Computed values

Calculations on a free-standing (110) film of 8 cation layers cut from polar orthorhombic (Pca21) HfO2 (polar axis c, with 1 H2O taken up on each face per 36 Å² cell) with r2SCAN on r2SCAN+rVV10 geometries (remark: not checked against measurements; sensitive to the arrangement of H) yield an abs. face-to-face vacuum-level offset of 0.00 eV. Calculations on an isolated slab with 8 metal-atom layers built from bulk P42/nmc ZrO2 in the (100) orientation (Miller indices referred to a 3.6 × 3.6 × 5.2 Å cell, 2 H2O adsorbed per 37 Å² surface cell on each side) with LDA on r2SCAN+rVV10 geometries (remark: not checked against measurements; sensitive to the arrangement of H) yield an abs. face-to-face vacuum-level offset of 0.00 eV. Calculations on an unsupported (100) thin film of brookite-phase TiO2 with 6 cation layers (Miller indices referred to a 9.2 × 5.4 × 5.1 Å cell, 1 HCl adsorbed per 28 Å² surface cell on each side) with HSE06 on r2SCAN+rVV10 geometries (remark: not checked against measurements; sensitive to the arrangement of H) yield an abs. face-to-face vacuum-level offset of 0.01 eV and an ionization potential change ΔI compared with the bare slab (bulk valence band top to vacuum level, both faces averaged) of 0.50 eV. With r2SCAN+rVV10, we obtain for a free-standing (010) film of 4 cation layers cut from polar orthorhombic (Pca21) Hf0.5Zr0.5O2 (polar axis c, Hf and Zr in alternate planes, with 2 H2O taken up on each face per 27 Å² cell) (remark: not checked against measurements; sensitive to the arrangement of H) an abs. face-to-face vacuum-level offset of 0.00 eV and an ionization potential change ΔI compared with the bare slab (bulk valence band top to vacuum level, both faces averaged) of -0.71 eV.